Calculated properties

* Cs3Mn2Br2Cl5 (I4/mmm): r2SCAN+U+rVV10 shifted to the HSE06 gap long-wavelength index of refraction 1.76, high-frequency relative permittivity 3.11, 589 nm refractive index 1.79, birefringence Δn at long wavelengths 0.010, birefringence at 589 nm 0.011, Abbe no. 37
* Mg3PuN4 (P2/c): r2SCAN shifted to the HSE06 gap long-wavelength index of refraction 2.80, high-frequency relative permittivity 7.86, 589 nm refractive index 3.17, birefringence Δn at long wavelengths 0.510, birefringence at 589 nm 0.962, direct absorption edge (α = 1 μm⁻¹) 1.79 eV
* Cs5KF6 (C2/m): r2SCAN shifted to the HSE06 gap long-wavelength index of refraction 1.51, high-frequency relative permittivity 2.28, 589 nm refractive index 1.52, birefringence Δn at long wavelengths 0.001, birefringence at 589 nm 0.001, Abbe no. 77
* wurtzite-derived β-CuGaO2: r2SCAN shifted to the HSE06 gap long-wavelength index of refraction 2.17, high-frequency relative permittivity 4.71, 589 nm refractive index 2.46, birefringence Δn at long wavelengths 0.088, birefringence at 589 nm 0.393, direct absorption edge (α = 1 μm⁻¹) 1.82 eV
* Sc2S3 (Fddd): r2SCAN shifted to the HSE06 gap long-wavelength index of refraction 2.61, high-frequency relative permittivity 6.83, 589 nm refractive index 2.87, birefringence Δn at long wavelengths 0.014, birefringence at 589 nm 0.006, direct absorption edge (α = 1 μm⁻¹) 2.80 eV
* Rb2Sn2BiAs (P3m1): r2SCAN+rVV10 shifted to the HSE06 gap long-wavelength index of refraction 3.55, high-frequency relative permittivity 12.6, 589 nm refractive index 4.11, birefringence Δn at long wavelengths 0.488, birefringence at 589 nm 1.287, direct absorption edge (α = 1 μm⁻¹) 0.44 eV
* Ag2TeCl6 (R-3): r2SCAN shifted to the HSE06 gap + spin-orbit coupling long-wavelength index of refraction 2.21, high-frequency relative permittivity 4.86, 589 nm refractive index 2.35, birefringence Δn at long wavelengths 0.097, birefringence at 589 nm 0.122, Abbe no. 9.6
* Cs2UCl4F2 (P-1): r2SCAN+U shifted to the HSE06 gap long-wavelength index of refraction 1.63, high-frequency relative permittivity 2.67, 589 nm refractive index 1.65, birefringence Δn at long wavelengths 0.066, birefringence at 589 nm 0.073, Abbe no. 47